Calculated properties

- Ca2TaNbO7 (Cm): r2SCAN meta-GGA mean electronic relative permittivity 3.285, long-wavelength refractive index (mean over directions) 1.813
- LaPt3Zn2 (P6/mmm): BEEF-vdW volume 18.8 Å³ per atom
- F6LaRh (R-3): r2SCAN meta-GGA (remark: doubtful: it relaxed to a cell whose proportions differ from the given one's by over 8%; without LO-TO splitting) highest zone-center phonon 576 cm⁻¹
- Ti2GaC (R-3m): DFT (PBEsol) volume 13.3 Å³ per atom